Computed values

formula, space group, case, functional, remark, result, experiment
LaYMg5Cd, P4/mmm, -, r2SCAN+D3(BJ), -, cell volume per atom 24.1 A^3/atom, -
gamma-molybdenum monocarbide, "P-6m2, No. 187", "Bi on the Mo site, 1 of 18 replaced", r2SCAN meta-GGA, -, density of states N(E) averaged over approximately E_F ± 0.4 eV 0.256 states/eV per atom, -
monoclinic BaSn2O3, "C2/c, No. 15", "(110) slab, 5.0 Å thick layer", HISS+SOC, -, CBM depth below vacuum 2.61 eV, -
orthorhombic Rb2AsP2, "Fmmm, No. 69", "neutral As-on-P antisite defect, 50-atom cell, chemical potentials of the pure elements", DFT-LDA, doubtful: it includes the strain energy of another functional's geometry, E_f 0.05 eV, -
tetragonal SrMgZnGe2, "I-4m2, No. 119", -, r2SCAN+SOC, -, enthalpy of formation -0.47 eV atom⁻¹, -
Sr5Ag2In, Fmmm, "neutral In vacancy, 32-atom cell, from the pure elements", r2SCAN+D4, -, E_f 1.87 eV, -
orthorhombic copper indium sulfide, "Pnma, No. 62", "(100) slab, 6.4 Å thick layer", PBEsol+D3, -, CBM depth below vacuum 4.43 eV, "CuInS2 (chalcopyrite, I-42d): electron affinity 4.04 eV"
orthorhombic ordered Sr0.5Ca0.5SnO3, "Pmn21, No. 31", "N on the O site (site 4 of 4), 1 of 24 replaced", r2SCAN meta-GGA, -, net magnetic moment of the simulation cell (spin only) 1 μ_B; largest atomic spin magnetic moment 0.733 μ_B, -
tetragonal Hf5VNb2Co4, "I4/mmm, No. 139", -, SevenNet-0 (machine-learned potential), -, Hill shear modulus 19.96 GPa; Hill-averaged Young's modulus 57.42 GPa; maximum phonon frequency at Γ (simulation cell) 158.5 cm⁻¹; Poisson's ratio (Voigt–Reuss–Hill average) 0.438; polycrystalline P-wave velocity 3.983 km/s; transverse wave speed c_T in a polycrystalline solid 1.321 km/s, -
Ta2Nb7, C2/m, "(010) surface, 9.3 Å film", HSE06 hybrid DFT, -, computed E_g 0.00 eV, -
monoclinic PbSnSSe, "Cm, No. 8", -, GGA-PBEsol, without LO-TO splitting, top zone-centre optical mode 244 cm⁻¹, -
WReS4, Pmmn, "sheet, 2 layers", rVV10, -, density of states N(E) averaged over approximately E_F ± 0.2 eV 0.493 states/eV per atom, -
LuPtSn, P31m, "neutral Pt-on-Sn antisite, 27-atom cell, from the pure elements", r2SCAN meta-GGA, -, E_f 0.15 eV, -
monoclinic ordered TiTaGe1.5Si2.5, "C2, No. 5", "neutral Si vacancy (next to 1 Ge, 4 Si, 3 Ta and 2 Ti), 24-atom supercell", r2SCAN meta-GGA, -, mean outward displacement of first-shell atoms from the defect site -0.013 angstrom; largest displacement magnitude among host-lattice atoms 0.157 angstrom, -
monoclinic PtNb2S4Se2, "C2/m, No. 12", "2D sheet, 1L", r2SCAN+SOC, -, computed E_g 0.00 eV, -
TiRuRhIn, F-43m, "neutral In-on-Ti antisite, 32-atom cell", HSE12s, -, density of states N(E) averaged over approximately E_F ± 0.4 eV 0.133 states/eV per atom, -
tetragonal Sr2Au, "I4/mcm, No. 140", -, HSE12s, -, density of states N(E) averaged over approximately E_F ± 0.4 eV 0.667 states/eV per atom, -
tetragonal WCr4, "I4/m, No. 87", -, PBEsol+DMFT, -, largest screened d-shell local moment in the paramagnetic phase 0.106 μ_B; largest instantaneous d-electron local moment 1.929 μ_B; m*/m_band 1.227, -
trigonal potassium bismuth sulfide, "P-3m1, No. 164", "(10-10) slab, 14.0 Å thick layer", TPSS, -, IP 5.07 eV, -
tetragonal ordered CsSrAs0.5Sb0.5, "P4mm, No. 99", -, HSE06 hybrid DFT, -, computed width of the largest electronic gap close to E_F 1.802 eV; computed gap between the highest occupied and lowest unoccupied levels 1.802 eV, -
orthorhombic KPbF2Br, "Cmcm, No. 63", -, HSE06 hybrid DFT, -, cell volume per atom 23.4 A^3/atom, -
trigonal NbWMn4, "P-3m1, No. 164", "(10-10) slab, 4.1 Å thick layer", GGA-PBEsol, doubtful, computed E_g 0.00 eV, -
tetragonal Rb2KPdF6, "I4/m, No. 87", "neutral native F interstitial, 30-atom supercell", r2SCAN meta-GGA, -, density of states N(E) averaged over approximately E_F ± 0.4 eV 0.356 states/eV per atom, -
hexagonal Ta3V2N5, "P-6m2, No. 187", "neutral N vacancy (site 3 of 3), 40-atom cell, chemical potentials of the pure elements", rev-vdW-DF2, doubtful: it includes the strain energy of another functional's geometry, E_f 5.09 eV, -